| compound | symmetry | case | theory | result |
|---|---|---|---|---|
| titanium monosulphide(101̄0) surface | P6₃/mmc, #194 | t_film = 5.6 Å | PBE | D(E) averaged from about 0.2 eV below to about 0.2 eV above E_F 0.614 states/eV per atom |
| TiHfPb₂O₆ | Pmm2, #25 | - | PBE | lattice parameter a 4.054 Å; lattice constant b 8.012 Å; c lattice constant 4.287 Å |
| V₂CO₂ | - | scandium substituting for vanadium in a sheet, 1/8 substitution | LDA | electron work function 5.7 eV |
| NiCoGeSi(100) surface | P2₁, #4 | t_film = 13.7 Å | PBE | D(E) averaged from about 0.2 eV below to about 0.2 eV above E_F 0.464 states/eV per atom |